| Crystal | Space group | Case | Functional | Result |
|---|---|---|---|---|
| Ni2IrZn | Cmmm | - | r2SCAN | field gradient Vzz (Ir) 1.63 ×10²¹ V/m²; field gradient's asymmetry (Ir) 0.67 |
| KNa2YSi6O15 | Imma | at 600 K | r2SCAN | frequency below which heat is carried (90%) 409 cm-1 |
| Rh3IrB3 | R-3 | - | r2SCAN | field gradient's asymmetry (B) 0.53 |
| Cs3(B12H12)I | R-3m | at T = 300 K | r2SCAN | four phonon percent of heat carrying phonons scattering 24; tunnelling percent of conductivity 39 |